We ran rev-vdW-DF2 on the reaction WOCl4* → WOCl3* + Cl* on Si-terminated tetragonal WSi2(112) precovered with 18.5 W per nm² (1.24 nm² cell) (remark: the layer is metastable; further bonds break past the saddle) and found that its W-Cl distance in the transition state (breaking bond) is 3.03 Å, its magnitude of the transition state's imaginary frequency (rigid slab) is 65 cm-1, its net Bader charge on the adsorbate in the transition state is -1.84 e and its zero-point correction to the forward barrier is -0.01 eV.